Computed values

Calculations on monoclinic Ag2 Al1 Ba4 Zn1 (C2, No. 5) with MACE-MPA-0 (machine-learned potential) yield a bulk modulus K of 19 GPa.
Calculations on a sheet of In2O with optB88-vdW (remark: doubtful) yield an E_vac − EF of 4.55 eV.
Calculations on orthorhombic Ag2 Bi1 In3 (Fmm2, No. 42) with PET-OMat-S (machine-learned potential) (remark: without LO-TO splitting) yield a highest-frequency Γ mode without LO–TO splitting of 138 1/cm.
With DFT-HSE06, we obtain for BaIrGeO6 (P312) (+2% biaxial strain in the (0001) plane) a net spin moment of 0.33 Bohr magnetons per atom.
With DFT-PBEsol, we obtain for NdPt2SiGe (I4mm) a net spin moment of 0.69 Bohr magnetons per atom.
Calculations on tetragonal CHN (at 1 GPa) with HSE06+D3 yield an average electron effective mass of 0.93 mₑ.
Calculations on monoclinic C10H8N2 (P21/c, No. 14) with HSE06+D3 yield a calculated energy gap of 4.22 eV.
Calculations on Cr2Ir3 (I4/mmm) with SevenNet-l3i5 (machine-learned potential) yield an elastic tensor component C44 of 203.4 GPa, a polycrystalline Poisson's ratio ν (Hill average) of 0.317, an isotropic aggregate VP of 5.178 km/s, a transverse wave speed cT in a polycrystalline solid of 2.679 km/s and an elastic Debye temperature θD of 375.1 K.
Calculations on tetragonal Hf1 N8 Si5 (I-4, No. 82) (+1% biaxial strain in the (001) plane) with DFT-HSE06 yield a calculated direct band gap of 4.870 eV, a ΔE vs. the undeformed cell of 1.970 meV per atom and a half-trace of the in-plane stress tensor (compression negative) of 3.157 GPa.
Calculations on tetragonal Ag1 Al1 Ge1 O4 (I-4, No. 82) (I-4 order with 33% unlike pairs) with SCAN (remark: doubtful: it includes the strain energy of another functional's geometry) yield an E_f of -1.93 eV/atom.
Calculations on cubic Co15 Mn1 (Pm-3m, No. 221) with PBEsol+DMFT yield a largest local d moment surviving at long times in the paramagnet of 3.273 Bohr magnetons and a largest equal-time local magnetic moment of any d shell of 3.510 Bohr magnetons.
With DFT-HSE06, we obtain for Pb3CdSe2Te2 (R-3m) (-1.5% biaxial strain in the (11-20) plane) a calculated direct band gap of 1.188 eV.
Calculations on orthorhombic Ge2 Nb1 Ta1 Zr2 (Immm, No. 71) (+1.2% biaxial strain in the (001) plane) with DFT-PBEsol (remark: doubtful: the average over energy may be far from the value at the Fermi level itself, and can even change the other way) yield an electronic DOS in a window of about ±0.2 eV centered on the Fermi energy of 0.490 states/eV per atom.
Calculations on InGaAl8As4P6 (Pm) with OFR2 (remark: doubtful: it includes the strain energy of another functional's geometry) yield an E_f of -0.55 eV/atom.
Calculations on orthorhombic Ag1 In5 (Cmmm, No. 65) (+0.8% biaxial strain in the (100) plane) with DFT-r2SCAN yield an electronic DOS in a window of about ±0.2 eV centered on the Fermi energy of 0.411 states/eV per atom, a ΔE vs. the undeformed cell of 0.707 meV per atom and a half-trace of the in-plane stress tensor (compression negative) of 0.534 GPa.
Calculations on cubic Fe1 Lu1 O6 Sr2 (Fm-3m, No. 225) (+2% biaxial strain in the (001) plane) with DFT-HSE06 (remark: not the ground state) yield a net spin moment of 0.30 Bohr magnetons per atom.